{"compound": "PdTeSe", "space_group": "P3m1", "system": "I substituting for Se, 1 in 9", "method": "optB88-vdW", "density of states N(E) averaged over approximately E_F ± 0.4 eV [states/eV per atom]": 0.485}
{"compound": "Nb4Se7Te", "space_group": "P3m1", "system": "neutral Se vacancy (site 5 of 7), 36-atom cell", "method": "PBE+D3(BJ)", "remark": "doubtful", "density of states N(E) averaged over approximately E_F ± 0.4 eV [states/eV per atom]": 0.708}
{"compound": "Mo2As3P", "space_group": "Cm", "method": "revPBE", "density of states N(E) averaged over approximately E_F ± 0.4 eV [states/eV per atom]": 0.346}
{"compound": "Al3N2P", "space_group": "P3m1", "system": "Zn substituting for Al (site 3 of 6), 1 in 18", "method": "PBE", "density of states N(E) averaged over approximately E_F ± 0.4 eV [states/eV per atom]": 0.069}
{"compound": "Ge3Sb2Se6", "space_group": "Cm", "method": "r2SCAN+rVV10", "density of states N(E) averaged over approximately E_F ± 0.4 eV [states/eV per atom]": 0.146}
{"compound": "Co", "space_group": "Fm3̄m", "system": "nickel on a lattice site, with 6.25% nickel", "method": "PBE", "density of states N(E) averaged over approximately E_F ± 0.4 eV [states/eV per atom]": 1.156, "spin polarisation near the Fermi level [%]": -68.90, "total spin moment per cell [Bohr magnetons]": 25.47, "maximum site-projected spin moment [Bohr magnetons]": 1.680}
{"compound": "CuRh2Se4", "space_group": "I41/amd", "method": "PBE", "remark": "doubtful", "density of states N(E) averaged over approximately E_F ± 0.4 eV [states/eV per atom]": 0.437}
{"compound": "hexagonal Pd₂Si", "method": "PBEsol", "density of states N(E) averaged over approximately E_F ± 0.4 eV [states/eV per atom]": 0.212}
{"compound": "HgPtPdTe₃", "space_group": "C2/m", "method": "PBEsol", "density of states N(E) averaged over approximately E_F ± 0.4 eV [states/eV per atom]": 0.294, "Pt₂HgTe₃–Pd₂HgTe₃ mixing energy (P3̄m1 endmembers as reference) [meV per atom]": 2.837}
{"compound": "MoWTaN₃", "space_group": "P3m1", "system": "phosphorus-for-nitrogen substitution (next to 3 Mo and 3 Ta), substitution level 1/12", "method": "PBEsol", "density of states N(E) averaged over approximately E_F ± 0.4 eV [states/eV per atom]": 0.430}
{"compound": "Ni₃Cu", "space_group": "Pm3̄m", "method": "PBEsol", "density of states N(E) averaged over approximately E_F ± 0.4 eV [states/eV per atom]": 1.306, "spin polarisation near the Fermi level [%]": -48.99, "G_H [GPa]": 92.90, "Hill Young's modulus E_H [GPa]": 243.5, "maximum site-projected spin moment [Bohr magnetons]": 0.506, "mixing enthalpy (reference states: Ni and Cu, both in space group Fm3̄m) [meV per atom]": 36.86}
{"compound": "OsLiBa₂O₆", "space_group": "Fm3̄m", "system": "strontium-for-barium substitution, with 12.5% strontium", "method": "PBE", "remark": "doubtful", "density of states N(E) averaged over approximately E_F ± 0.4 eV [states/eV per atom]": 0.402}
{"compound": "Ti2WSi6", "space_group": "C222", "method": "PBE", "density of states N(E) averaged over approximately E_F ± 0.4 eV [states/eV per atom]": 0.299}
{"compound": "Ag6Pb6Au2BiSb", "space_group": "Amm2", "method": "PBE", "density of states N(E) averaged over approximately E_F ± 0.4 eV [states/eV per atom]": 0.369}
{"compound": "Ti3NbN4", "space_group": "P4/mmm", "method": "r²SCAN", "density of states N(E) averaged over approximately E_F ± 0.4 eV [states/eV per atom]": 0.438}
{"compound": "Pt3Fe", "space_group": "P4/mmm", "system": "neutral N interstitial, 32-atom cell", "method": "PBE", "density of states N(E) averaged over approximately E_F ± 0.4 eV [states/eV per atom]": 0.936, "total spin moment per cell [Bohr magnetons]": 0.000, "maximum site-projected spin moment [Bohr magnetons]": 3.326}